Computed values

We ran r2SCAN meta-GGA on an N-vacancy–2H complex near the interface of a Si$_3$N$_4$ overlayer on Si(001) (z = 0.3 Å into amorphous Si$_3$N$_4$, with z = 0 at interface 1) (remark: one site in one model; the defect moves or rebonds away from this site; not checked against measurements) and found that its binding energy (positive if bound) relative to 2 separate atoms of interstitial H 4.3 Å into the amorphous Si3N4 (Fermi level at mid-gap of Si) is 3.17 eV and its binding energy (positive if bound) relative to 2 separate atoms of interstitial H 4.3 Å into the amorphous Si3N4 (Fermi level at the CBM of Si) is 3.31 eV.